Computed values

| Crystal | System | Method | Remark | Lower limit of log10 of the uptake rate on W(110) over that on SiOCH (150 °C) | Upper limit of log10 of the uptake rate on W(110) over that on SiOCH (150 °C) |
|---|---|---|---|---|---|
| adsorbate-free W(110) against model SiOCH (methylated a-SiO₂, 2.8 Si-bound CH₃ and 1.4 OH per square nanometre) | initial uptake of bis(ethylcyclopentadienyl)ruthenium after the inhibitor trimethoxy(propyl)silane (100 Pa; a full layer wherever it stays), gas-phase precursor at a pressure of 10 Pa | transition-state theory on optB88-vdW//r2SCAN+rVV10 (no better than guessing on published processes) | r2SCAN+rVV10 missed its lab check on sticking probabilities; first steps on ideal surfaces, not a film's selectivity; one patch of a glass that a learned potential made; the limits are for a further step that takes 1 s or no time; the slab may have a lower form; this approach missed its lab check on selectivity | 8.5 | 18.1 |